With DFT (PBEsol), we obtain for CsAuTe2Se (C2/c, monoclinic) a transverse elastic wave velocity in the polycrystal of 1.000 km/s and a Debye characteristic temperature from elastic data of 102.5 K.

Calculations on a (11-20) slab of Y2PtTe (R-3m, rhombohedral) (8.2 Å thick) with DFT (PBEsol) yield a surface energy of 1.01 J/m².

Calculations on the point defect Va_{Hg}× in HgSb2 (P-3m1, trigonal) (supercell of 27 atoms, under antimony-rich conditions) with r2SCAN meta-GGA yield a formation energy E_f of 0.25 eV.

With r2SCAN meta-GGA, we obtain for the point defect Al_{Y}× (4-fold site) in Y3Al2 (P4/mbm, tetragonal) (calculated in a cell of 30 atoms) a mean outward NN displacement Δr around the defect of 0.107 angstrom and a largest host-atom relaxation distance of 0.178 angstrom.

With DFT-LDA, we obtain for a (11-20) slab of NaCd4As3 (R-3m, rhombohedral) (6.7 Å thick) (remark: doubtful: it includes the strain energy of another functional's geometry) a surface energy of 0.63 J/m².

With HISS, we obtain for a (100) slab of NaMg2InSe4 (I-42m, tetragonal) (15.6 Å thick) an IP of 6.45 eV.

With r²SCAN+rVV10, we obtain for the point defect Va_{O}× (next to 1 Ni and 2 Te) in NiTeO4 (Imma, orthorhombic) (calculated in a cell of 24 atoms) (remark: not the ground state) a total spin moment per cell of 8 μB and a max. atomic spin moment m_s of 1.655 μB.

With DFT (PBEsol), we obtain for the point defect H_{i}× in AgVF6 (C2/m, monoclinic) (32-atom supercell, elemental reference states) a formation energy E_f of -0.16 eV.

Calculations on the point defect Sn_{Ag}× in Au2AgIn2Sn (P-4m2, tetragonal) (calculated in a cell of 24 atoms) with TM (remark: doubtful) yield a N(E) within ~0.4 eV of E_F of 0.331 states/eV per atom.

Calculations on a slab cut parallel to the (111) plane of tantalum dihydride (ca. 10 Å thick, outermost hydrogen exchanged for chlorine) with HSE06 hybrid DFT yield a computed bandgap of 0.00 eV.

Calculations on the point defect Cd_{Sn} (site 2 of 3) in Mg4Pd2Sn5 (P2/m, monoclinic) (substituted fraction x = 1/15) with HSE06 hybrid DFT (remark: doubtful) yield a substitution energy E_sub of -0.20 eV.

Calculations on Pd5In2Ge (Pbam) with DFT (PBEsol) yield an average volume per atom of 15.8 A^3/atom.